Simulation summary

PBE gives the neutral Si vacancy in alpha-cristobalite silica (24-atom cell, Si-rich) (remark: doubtful) a defect formation energy of 15.38 eV.
PBE0@PBE predicts that a two-dimensional (2D) nanosheet of S8 Sn3 Zr1 (C2/m) (1 layer) has a calculated band gap of 2.50 eV.
r2SCAN predicts that a neutral Ga vacancy in GaAlO3 (R-3) (40-atom cell, from the pure elements) has a defect formation energy of 9.60 eV.
rev-vdW-DF2 gives the (112̄0) face of Mo1 N2 Zr1 (P6̄m2) (6.0 Å film) a work function of 3.81 eV.